DFT results

According to DD-RSH-CAM, a Ca atom occupying a Ta lattice site in LiNbO3-type lithium tantalate (remark: this charge state isn't settled) has a Ca–O nearest-neighbour bond length for charge +3 of 2.15 Å, a Ca dopant offset from the lattice site at q = +3 of 0.20 Å, a Ca–O nearest-neighbour bond length for charge +1 of 2.18 Å, a Ca dopant offset from the lattice site at q = +1 of 0.09 Å, a Ca–O nearest-neighbour bond length for charge -2 of 2.18 Å and a Ca dopant offset from the lattice site at q = -2 of 0.05 Å. According to HSE06 hybrid DFT, a Ca atom occupying a Nb lattice site in ferroelectric lithium niobate (R3c) (remark: this charge state isn't settled) has a Ca–O nearest-neighbour bond length for charge +3 of 2.17 Å, a Ca dopant offset from the lattice site at q = +3 of 0.26 Å, a Ca–O nearest-neighbour bond length for charge +1 of 2.20 Å, a Ca dopant offset from the lattice site at q = +1 of 0.17 Å, a Ca–O nearest-neighbour bond length for charge -3 of 2.19 Å and a Ca dopant offset from the lattice site at q = -3 of 0.04 Å.